Simulation summary

At the rev-vdW-DF2 level, the reaction Rh(CH2CHCH2)(CO)2* → Rh(CH2CHCH2)(CO)* + CO* on Si-terminated MnP-type RhSi(011) (axes b < a < c) precovered with 20.2 Rh per nm² (1.58 nm² of surface per periodic cell) (remark: the surface itself rearranges) shows a Rh-C distance in the transition state (breaking bond) of 2.44 Å, a magnitude of the transition state's imaginary frequency (rigid slab) of 47 cm-1, a net Bader charge on the adsorbate in the transition state of -0.41 e and a zero-point correction to the forward barrier of -0.01 eV.

According to rev-vdW-DF2, the elementary step Rh(cyclo[C(CHCH3)CHCHCHCH])(CHD)* → Rh(CHD)* + cyclo[C(CHCH3)CHCHCHCH]* over Rh(100) (chd: 1,3-cyclohexadiene) (remark: the barrier may be far too high, as the path may not begin at the reactant's lowest pose; the path may not begin at the reactant's pose; DFT didn't follow the whole path) has a Rh-C distance in the transition state (breaking bond) of 2.36 Å, a magnitude of the transition state's imaginary frequency (rigid slab) of 157 cm-1, a net Bader charge on the adsorbate in the transition state of -0.32 e and a zero-point correction to the forward barrier of -0.02 eV.